Computed values

near-interfacial V_N in an amorphous Al2O3/Si3N4 bilayer, both layers amorphous, at a depth of 5.2 Å in amorphous Si3N4 from interface 2, 3-fold coordinated by Si; HSE (remark: one site in one model; shallow levels aren't counted; the defect moves or rebonds away from this site; its rebonding leaves an atom further out short of a bond); stable charge state at the a-Si3N4 VBM: 3 e; charge state of lowest formation energy at the conduction band minimum of amorphous Si3N4: -3 e
CuPd (space group Pm-3m), cleavage fracture on (110) planes, cleavage across an interplanar gap of 2.11 Å, exposing Cu and Pd atoms on each side; r²SCAN; unrelaxed E_sep (opening δ = 1.05 Å): 1.960 J/m^2; unrelaxed E_sep (opening δ = 1.4 Å): 2.449 J/m^2; unrelaxed E_sep (opening δ = 1.9 Å): 2.867 J/m^2; unrelaxed E_sep (opening δ = 2.6 Å): 3.130 J/m^2; unrelaxed E_sep (opening δ = 3.6 Å): 3.239 J/m^2; unrelaxed cleavage energy at full separation: 3.263 J/m^2
BAs (F-43m) with Zn on 3.12% of the B sites (1.1×10²¹ cm⁻³), periodic array of neutral dopants, at the undoped r2SCAN lattice, no spin-orbit coupling; TASK on r2SCAN geometries (remark: not checked against measurements); distance of E_F below the VB edge (undoped host, equal number of holes, jellium countercharge): 0.440 eV
Cp(ads) → cyclo[CCHCHCHCH](ads) + H(ads) on the Rh(100) surface; RPBE//rev-vdW-DF2 (remark: not checked against measurements); reaction energy at infinite separation of the adsorbed species: 0.87 eV
gaseous ZnH(hmds), name: (bis(trimethylsilyl)amido)hydridozinc; binary-encounter-Bethe (BEB) theory on G0W0 levels//ωB97X-D3(BJ) (remark: not checked against measurements); Maxwellian electron-impact ionization rate coefficient at T_e = 2 eV: 7.3e-16 m³/s; Maxwellian electron-impact ionization rate coefficient at T_e = 3 eV: 6.2e-15 m³/s; Maxwellian electron-impact ionization rate coefficient at T_e = 5 eV: 4.2e-14 m³/s; Maxwellian electron-impact ionization rate coefficient at T_e = 10 eV: 2.2e-13 m³/s
HCHO adsorbed on the Si/Ti-terminated Ti5Si3(0001) surface; rev-vdW-DF2 (remark: this method missed its lab check on binding energies; the program warned about an electronic state); ΔG_ads (harmonic approximation, 200 °C, 10 Pa): -1.85 eV; ΔG_ads (harmonic approximation, 300 °C, 10 Pa): -1.59 eV; ΔG_ads (harmonic approximation, 400 °C, 10 Pa): -1.33 eV
tungsten carbide (space group P-6m2), randomly distributed F_C substitutional defects, C-site fraction 6%, overall site fraction 2.9/100; GGA-PBEsol; closest F···F contact: 4.21 Å; shortest F–C distance: 2.63 Å; shortest F–W distance: 2.12 Å; closest C···C contact: 2.82 Å; shortest C–W distance: 2.13 Å; closest W···W contact: 2.74 Å
the reaction SiH2I2* → SiHI2* + H* on Si-terminated tetragonal MoSi2(112) precovered with 4.0 N(CH3)2 per nm², 1.24 nm² cell; r2SCAN+rVV10//rev-vdW-DF2 (remark: not checked against measurements; the surface itself rearranges); reaction energy at infinite separation of the adsorbed species: -0.15 eV